DFT results

crystal & symmetry & system & functional & remark & result \\
\hline
amorphous Ga-Zn oxide (Ga:Zn = 1:5) & - & O atom (bonded to 4 Zn; 3.93 Å from the defect) at interstitial H (charge -1; as a hydroxyl; nearest metals Zn at 2.3 Å, Zn at 2.4 Å, Zn at 2.5 Å, Ga at 2.5 Å and Zn at 2.7 Å) & HSE06 on r2SCAN geometries & such values missed their lab check; a learned potential made the glass; metals trap two of the electrons, and in HSE06 such forms are almost never as stable as charge +1; includes a lasting rearrangement of the glass & quadrupole coupling C_Q of ¹⁷O -1.84 MHz \\
hydroxylated monoclinic HfO2(-111), with 2.3 terminal OH and 2.3 bridging OH per nm² & - & reaction O-H* + ZrI4 → O-ZrI3* + HI (first ligand exchange), 1.31 nm² cell & HSE06-D3(BJ)//r2SCAN+rVV10 & not checked against measurements & reaction energy (from the separated reactants to the separated products, at the best site found) -2.46 eV \\
rutile titanium dioxide & #136 & $\mathrm{Os_{Ti}}$ defect, charge 0, spin 1, about D2h symmetry, nucleus: Ti with 6 O at 1.92 to 1.97 Å, 3.59 Å from the atom with the most spin, mean of 4 alike & DD-PBE0 on HSE06 geometries & not checked against measurements & quadrupole coupling eQVzz/h of ⁴⁷Ti -13.4 MHz \\
(100) crystal face of the δ form of ZnCl$_2$ & - & reaction Zn* + 2 Cl* + Htfac(g) → Zn vacancy + ZnCl(tfac)(g) + HCl(g) (tfac = trifluoroacetylacetonate) at a top Zn atom (originally bonded to 4 Cl), 1.82 nm² surface cell & r2SCAN+rVV10 & this method missed its lab check on which materials etch & overall reaction energy per atom removed 2.70 eV \\
InGaZnO$_4$ (IGZO) & #10 & ($\mathrm{Si_{Ga}}$ + $\mathrm{F_{i}}$) complex, cation-ordered structure, total magnetic moment 1 μB for q = +1 and 0 μB for q = 0, metastable configuration at q = 0 & HISS & the same atoms are lower as another defect; such values missed their lab check & relaxation energy (charge +1, from the geometry of charge 0) 1.53 eV; relaxation energy (charge 0, from the geometry of charge +1) 2.08 eV \\
Co_6 cluster on the clean GaN(10$\bar{1}$0) surface & - & lowest total energy among the structures sampled, no cluster-surface reaction & rev-vdW-DF2 & the same calculation in r2SCAN+rVV10 missed its lab check; the intact adatom is only metastable & binding energy per atom against isolated adatoms (positive if bound) 1.03 eV; energy to detach one atom as an isolated adatom 1.23 eV \\
glassy Hf$_2$Si$_2$O$_5$N$_2$ & - & reaction Si-O + HCl → Si-Cl + H-O of one molecule with one Si-O bond, in the transition state, for a 1.67 Å bond chosen as representative, where the Si under attack is bound to 2 O and 2 N and the departing O to 2 Si at 129° to the bond & r2SCAN+rVV10 & a learned potential made the glass; other bonds change too; the highest of 2 saddles & Bader charge of the attacked Si 3.07 e; Bader charge of the leaving O -1.54 e; Bader charge of the molecule's Cl -0.73 e; Bader charge of the transferred H 0.65 e \\
Cu & Fm-3m & cleavage through a sheet of Ag on Cu sites in the (111) plane, 6.03 Ag per nm² or 1 per 3 primitive cells of the plane, neutral cell, cut between atomic planes 2.06 Å apart & PBEsol on rescaled r2SCAN geometries & the same calculation in r2SCAN missed its lab check & change in the relaxed work of separation per Ag atom (its segregation energy from the crystal to the new surface, negative if it embrittles) -0.50 eV; relative change in the relaxed work of separation (from the pure crystal's) -14.8 % \\
hydroxylated α-Al$_2$O$_3$ substrate, (0001) face, bridging OH site density 15.3 nm⁻² & - & reaction O-H* + [Cu(iPr-amd)]2 → O-Cu2(iPr-amd)* + HiPr-amd (first ligand exchange; iPr-amd = N,N'-diisopropylacetamidinato), 1.37 nm² surface cell & r2SCAN+rVV10 & - & length of the new Cu-O bond in the product 1.81 Å \\
β-Si$_3$N$_4$(0001) with surface group densities of 6.0 nm⁻² for NH$_2$ and 6.0 nm⁻² for NH & - & etch step (*N)2(*NH)SiCl + HF(g) + H2O(g) → (*N)2(*NH)SiF + HCl(g) + H2O(g) (HF replacing Cl, with H2O as the proton's relay), 1.50 nm² surface cell & RPBE//r2SCAN+rVV10 & r2SCAN+rVV10 missed its lab check on barriers; a higher saddle may lie on the way & activation barrier (from the adsorbed state) 1.49 eV \\
Si0.5Ge0.5(100)-(2×1), with one Cl on each dimer atom & - & etch step (*Si)SiCl3 + Cl(g) → *Si• + SiCl4(g) (Cl• breaking the last Si-Si back bond; once the site has reacted with 2 Cl2), at a site where one Si atom starts bonded to Cl at 2.05, Cl at 2.06, Cl at 2.06, Si at 2.46 Å, 1.22 nm² cell & r2SCAN+rVV10 & this method missed its lab check on barriers; includes the strain of a crowded layer; one random arrangement of the alloy; semilocal DFT tends to lower or remove radicals' barriers & activation barrier (from the adsorbed state) 0.40 eV; reverse barrier (from the adsorbed products) 4.31 eV \\
Ge(110):H (1 H per top Ge) & - & etch step Cl2(g) → Cl (on a further Ge) + Cl (on the site's own Ge and its neighbour Ge), with the surface's Ge-Ge and Ge-Ge (the named bond) parted (the first reaction of Cl2 near the Ge-Ge chain bond of (*Ge)(*GeH)2GeCl), 1.36 nm² surface cell & HSE06-D3(BJ)//r2SCAN+rVV10 & not checked against measurements & adsorption energy before reaction (negative if bound) -0.26 eV; reaction energy (from the separated reactants to the product) -0.66 eV \\
SiH$_3$N(CH$_3$)$_2$* → SiH$_2$N(CH$_3$)$_2$* + H* on Si-terminated C54-TiSi$_2$(111) with 10.3 Cl/nm² preadsorbed & - & surface cell area 1.36 nm² & optB88-vdW//rev-vdW-DF2 & the same calculation in rev-vdW-DF2 missed its lab check on clean surfaces' barriers; the layer has a lower arrangement that the search missed; the surface itself rearranges; counts from the reactant's rearranged layer; the top may be too high, as its layer is in a higher form than the reactant's; may include a further rebuilding of the surface; it binds differently on the clean surface & energy of the transition state less that on the clean surface, both relative to the gas 2.01 eV \\
reaction Cu(C2H4)* → Cu* + C2H4* on Al/Cu-terminated θ-CuAl2(101) & - & - & harmonic transition-state theory on optB88-vdW//rev-vdW-DF2 & the same calculation in rev-vdW-DF2 missed its lab check on barriers & log10 of the forward rate constant in s⁻¹ (200 °C) 7.2; log10 of the forward rate constant in s⁻¹ (300 °C) 8.0; log10 of the forward rate constant in s⁻¹ (400 °C) 8.5; log10 of the backward rate constant in s⁻¹ (300 °C, per site at unit coverages) 8.5 \\
InP (indium phosphide) & #216 & ordered alloy with germanium at a site fraction x = 1/8 on the indium sublattice, charge-neutral In$_7$GeP$_8$ cell with F$\bar{4}$3m symmetry, sheared on the (111) plane in the [11$\bar{2}$] direction, remaining stresses relaxed to zero & r2SCAN & on a k-mesh that may miss the band edges & computed band gap (from the highest filled to the lowest empty level, so zero if the guest adds carriers, at 17.5% shear strain) 0.00 eV; computed band gap (from the highest filled to the lowest empty level, so zero if the guest adds carriers, at 21% shear strain) 0.00 eV; computed band gap (from the highest filled to the lowest empty level, so zero if the guest adds carriers, at 24.5% shear strain) 0.00 eV; computed band gap (from the highest filled to the lowest empty level, so zero if the guest adds carriers, at 28% shear strain) 0.00 eV; computed band gap (from the highest filled to the lowest empty level, so zero if the guest adds carriers, at 31.5% shear strain) 0.00 eV; computed band gap (from the highest filled to the lowest empty level, so zero if the guest adds carriers, at 35% shear strain) 0.00 eV \\
Sb_Ta in a-TaB$_2$ & - & site-averaged & PBEsol on r2SCAN geometries & not checked against measurements; a learned potential made the glass & substitution energy (against bulk Sb and bulk Ta) 5.10 eV \\